Simulation summary

r2SCAN run on Pd5Ag2Au2 (space group P-1) finished: real part of the dielectric function at 633 nm = -7.3, absorptive part ε2 of the complex permittivity for 633 nm light = 18